compound  symmetry  functional  result
TaBr₄Cl  No. 2  DFT-HSE06  net magnetic moment μ 0.0 μB/atom
Ca3Mg2Ni13  R-3m  r2SCAN+rVV10, from the optical spectrum  free-carrier plasma energy 3.14 eV